According to HISS, interstitial O atom in the vicinity of the a-HfO2/a-InGa3Zn2O8 interface (2.5 Å into the amorphous HfO2 from interface 1, bonded to 2 Hf + 1 O at charge +2, bonded to 3 Hf + 1 Zn at charge -2) (remark: one site in one model; includes a wider rearrangement of the stack; the defect moves or rebonds away from this site; the same calculation in HSE06 missed its lab check) has a (0/-2) charge transition level above the VBM of amorphous InGa3Zn2O8 of 2.97 eV.